Simulation summary

Within PBEsol+D3(BJ), the corundum-type indium sesquioxide (0001) surface [R$\bar{3}$c] (film thickness 7.3 Å) is found to have an ionization energy of 6.8 eV. In experiments on In2O3 (Ia-3), the ionisation energy is 8.15 eV.
A free-standing 2D crystal of W$_{2}$MoS$_{6}$ was studied in HSE06@PBE, where its ionization energy equals 5.9 eV.
the CsRbFCl (110) surface [P4mm] (film thickness 12.6 Å) was studied in DFT (r2SCAN), where its ionization energy equals 6.1 eV.
Within hybrid DFT (HSE06), a (010) thin film of strontium dichloride (around 13 angstroms thick, outermost chlorine swapped out for iodine) is found to have an ionization energy of 7.4 eV.
The (010) surface of In4GaAs2Sb3 [Cm] (4.4 Å film) was studied in DFT (PBEsol), where its ionization energy equals 4.9 eV.
Within DFT (PBEsol), the KAlTe$_{2}$ (101) surface [I4/mcm] (film thickness 5.3 Å) is found to have an ionization energy of 4.5 eV.
Within rev-vdW-DF2, the In$_{2}$GaAs$_{3}$ (100) surface [I$\bar{4}$m2] (film thickness 4.2 Å) is found to have an ionization energy of 5.1 eV.
Within r2SCAN+D3(BJ), the (11-20) surface of 2H-CuInO2 [P63/mmc] (6.6 Å film) is found to have an ionization energy of 4.7 eV.
Within PBE+D3(BJ), a freestanding sheet of CdHfCl6 [R3, rhombohedral] (1-layer-thick film) is found to have an ionization energy of 8.0 eV.
the ordered Mg$_{0.5}$Zn$_{0.5}$Se (11$\bar{2}$0) surface [R3m] (film thickness 6.1 Å) was studied in DFT (LDA), where its ionization energy equals 6.0 eV.
the ordered Ge$_{0.5}$Si$_{0.5}$O$_{2}$ (001) surface [P2/c] (film thickness 9.3 Å) was studied in vdW-DF-C09, where its ionization energy equals 7.4 eV.
Within PW91, the Al$_{6}$SbP$_{2}$As$_{3}$ (10$\bar{1}$0) surface [P31m] (film thickness 18.1 Å) is found to have an ionization energy of 5.3 eV.
A (0001) slab of quartz (silicon dioxide) [P3$_{2}$21] (film thickness 5.5 Å) was studied in DFT (PBEsol), where its ionization energy equals 8.3 eV. Experiment gives SiO2 (amorphous) an ionisation energy of 9.4 eV.
Within DFT (PBE), the lithium orthothiophosphate (100) surface [I$\bar{4}$2m] (film thickness 11.2 Å) is found to have an ionization energy of 5.8 eV.
Within optB88-vdW, a free-standing 2D crystal of 1T-platinum(IV) selenide [P$\bar{3}$m1] (layer number N = 1) is found to have an ionization energy of 5.9 eV.
Within DFT (PBE), the phenacite-type germanium(IV) nitride (0001) surface (film thickness 7.7 Å) is found to have an ionization energy of 5.9 eV.
A (110) slab of sinoite (disilicon dinitride oxide) (film thickness 4.7 Å) was studied in DFT (PBE), where its ionization energy equals 6.8 eV.
the YScN$_{2}$ (110) surface [P4/mmm] (film thickness 7.0 Å) was studied in hybrid DFT (HSE06), where its ionization energy equals 3.7 eV.
Within BLYP, a free-standing 2D crystal of ordered W$_{0.5}$Mo$_{0.5}$Te$_{2}$ [Cm] (3-layer slab) (remark: doubtful) is found to have an ionization energy of 4.4 eV.
Within HSE03, a sheet of InGaSSe [R3m] (4 layers) is found to have an ionization energy of 5.9 eV.
the tantalum(V) oxide (010) surface [Cmmm] (film thickness 13.0 Å) was studied in DFT (PBEsol), where its ionization energy equals 5.6 eV.
the In$_{3}$PAsSb (11$\bar{2}$0) surface [P3m1] (film thickness 6.5 Å) was studied in HSE03, where its ionization energy equals 5.2 eV.
the ZrSiC$_{2}$ (11$\bar{2}$0) surface [R3m] (film thickness 6.6 Å) was studied in DFT (PBE), where its ionization energy equals 3.6 eV.
Within DFT (PBEsol), the B4 magnesia (11$\bar{2}$0) surface (film thickness 6.6 Å) is found to have an ionization energy of 5.7 eV. As measured, MgO (Fm-3m) has an ionisation energy of 6.7 eV (MIES).